DFT-LDA run on Rb₂GeSe₃ (C2/m) finished: hole effective mass mh* harmonically averaged over directions = 1.407 m0
GGA-PBE run on CaAl2HfO6 (Imm2) finished: hole effective mass mh* harmonically averaged over directions = 1.189 m0
vdW-DF-C09 run on ordered KTa₀.₅Nb₀.₅O₃ (P4mm), (001) in-plane biaxial strain of -1% (remark: doubtful) finished: hole effective mass mh* harmonically averaged over directions = 1.450 m0
r²SCAN run on ordered Sn₀.₂₅Ge₀.₂₅Si₀.₅O₂ (P3), at 6 GPa (remark: doubtful) finished: hole effective mass mh* harmonically averaged over directions = 1.204 m0
MS2 run on SnGe2SiO8 (C2/m), +1% biaxial strain in the (001) plane finished: hole effective mass mh* harmonically averaged over directions = 1.434 m0
LAK run on silver tantalum oxide Ag₂Ta₈O₂₁ (C2/m) finished: hole effective mass mh* harmonically averaged over directions = 3.118 m0
GGA-PBEsol run on delafossite InAgO₂ (remark: doubtful: the gap is so narrow that the bands may be inverted) finished: hole effective mass mh* harmonically averaged over directions = 1.093 m0
DFT-LDA run on ordered Hf₀.₇₅Zr₀.₂₅Se₂ (P1̄) finished: hole effective mass mh* harmonically averaged over directions = 0.277 m0